First-principles data

Crystal; Symmetry; System; Theory; Result
MnRu2Sb; Fm-3m; Co substituting for Mn, 1 in 8; DFT (LDA); "density of electronic states g(E) within roughly 0.4 eV on either side of the Fermi level 0.682 states/eV per atom; spin polarisation in the vicinity of the Fermi level 56.67 %; net spin magnetisation per cell 30.12 Bohr magnetons; maximum local spin moment 3.281 Bohr magnetons"
InGaAl₆Sb₈; Cm, #8; -; PET-OMAD-S (machine-learned potential); atomic volume 29.6 Å³ per atom